crystal  space group  case  theory  result
Sc2Mg14N3  P-3m1  -  r²SCAN  magnetic moment 0.0 μB/atom
Mg3W2Mo3N10  Cmcm  -  r²SCAN  mass density 7.43 g/cc; E_hull (compound itself excluded from the hull) 195 meV atom⁻¹; cohesion energy 5.45 eV/atom; Fermi-level density of states 0.45 per eV per atom
NbSiAs  No. 129  spin-orbit: if heavy  r²SCAN  minimum over directions of the phonon-limited resistivity ρ at 300 K (r2SCAN, with SOC correction if any) 37.27 uOhm cm; ρ_max/ρ_min over directions (r2SCAN, SOC-corrected where applicable) 1.38; r2SCAN Ziman electron-phonon resistivity at 77 K, SOC-corrected where applicable 5.26 uOhm cm; d ln ρe-ph/dT at T = 300 K (r2SCAN, SOC-corrected where applicable) 0.381 % per K; r2SCAN Drude scattering time τ of electrons at 300 K, including any SOC correction 26.1 fs; r2SCAN plasma energy including any spin-orbit correction 2.14 eV
orthorhombic ZnSnN2  Pna21  -  r2SCAN+rVV10  E_f -0.1 eV/atom